Calculated properties

- rhombohedral Ti3ON (R3c, no. 161): r2SCAN meta-GGA intensity reflection coefficient at 450 nm 48 %, intensity reflection coefficient at 550 nm 50 %, intensity reflection coefficient at 633 nm 48 %, intensity reflection coefficient at 650 nm 48 %
- monoclinic Cu2C5NH4SBr (Pc, no. 7): r²SCAN shifted to the HSE06 gap static index of refraction (electronic only) 2.05, high-frequency dielectric constant ε_∞ 4.22, refractive index n (λ = 589 nm) 2.18, long-wavelength refractive-index anisotropy 0.314, birefringence (λ = 589 nm) 0.406, Abbe number (ν_d) 9.3
- tetragonal InMnRh2 (P4/mmm, no. 123): r2SCAN meta-GGA color coordinate L* 77, colour parameter a* -1, color parameter b* 8, chroma in the CIE L*a*b* colour space 8
- trigonal InRh3Sc2 (P-3m1, no. 164): r2SCAN meta-GGA incompressibility 160 GPa
- hexagonal GaNb4C2As (P-6m2, no. 187): r2SCAN meta-GGA main component V_zz of the EFG tensor at As -4.56 ×10²¹ V/m², arsenic electric field gradient (EFG) asymmetry parameter 0.00, modulus of the arsenic nuclear quadrupole coupling e²Qq/h 34.3 MHz, frequency of the uppermost As NQR line 17.1 MHz
- Rb2Cd2Te2S (C2/m): HSE06 hybrid DFT calculated minimum direct energy gap 2.44 eV, calculated E_g^SOC 2.25 eV, calculated E_g^dir (with SOC) 2.25 eV
- Ta2Ni9Zn (P4/mmm): r2SCAN meta-GGA color coordinate L* 83, colour parameter a* 0.00, color parameter b* 0.00, chroma in the CIE L*a*b* colour space 0.00
- monoclinic C5H14N2O7Se2V (P21, no. 4): r²SCAN+rVV10 effective mass of electrons 41.00 m_e